{"formula": "BN", "case": "N PKA, hexagonal BN structure, bonded to 3 B, 192-atom cell at 0 K, at r2SCAN+rVV10's lattice, kicked along [0 -1 1 0.32], 63° from pointing at a bonded neighbour, on a line that passes 1.2 Å from the B atom 2.6 Å ahead, one trajectory after a recoil of 24.8 eV", "xc": "r2SCAN molecular dynamics", "time of the highest potential energy [fs]": 29.0, "distance of the struck atom from its site (at the highest potential energy) [Å]": 2.79, "closest B-B approach in the cell [Å]": 2.20, "closest B-N approach in the cell [Å]": 1.30, "closest N-N approach in the cell [Å]": 1.44}
{"formula": "HfO2", "case": "O PKA, monoclinic baddeleyite structure, axes a < b < c, β = 99°, bonded to 4 Hf, 192-atom cell at 0 K, kicked along [-0.2 -0.29 -1], 33° from pointing at a bonded neighbour, on a line that passes 0.9 Å from the O atom 2.5 Å ahead, one trajectory after a recoil of 42.8 eV", "xc": "r2SCAN molecular dynamics", "time of the highest potential energy [fs]": 85.9, "distance of the struck atom from its site (at the highest potential energy) [Å]": 4.03, "closest Hf-Hf approach in the cell [Å]": 3.00, "closest Hf-O approach in the cell [Å]": 1.41, "closest O-O approach in the cell [Å]": 1.08}
{"formula": "cubic AlSb", "sg": "F-43m, no. 216", "case": "Sb PKA, bonded to 4 Al, 144-atom cell at 0 K, kicked along [1 0.08 0.09], 55° from pointing at a bonded neighbour, on a line that passes 1.6 Å from the Al atom 4.9 Å ahead, one trajectory after a recoil of 14.3 eV", "xc": "r2SCAN molecular dynamics", "time of the highest potential energy [fs]": 219.2, "distance of the struck atom from its site (at the highest potential energy) [Å]": 4.19, "closest Al-Al approach in the cell [Å]": 2.44, "closest Al-Sb approach in the cell [Å]": 2.28, "closest Sb-Sb approach in the cell [Å]": 2.55}
{"formula": "InGaAs2", "case": "Ga PKA, CuAu-ordered zinc blende structure, bonded to 4 As, 144-atom cell at 0 K, kicked along [-0.75 1 0.93], 65° from pointing at a bonded neighbour, on a line that passes 2.0 Å from the In atom 3.6 Å ahead, one trajectory after a recoil of 8.29 eV", "xc": "r2SCAN molecular dynamics", "time of the highest potential energy [fs]": 218.1, "distance of the struck atom from its site (at the highest potential energy) [Å]": 4.68, "closest As-As approach in the cell [Å]": 3.37, "closest As-Ga approach in the cell [Å]": 2.27, "closest As-In approach in the cell [Å]": 2.43, "closest Ga-Ga approach in the cell [Å]": 2.62}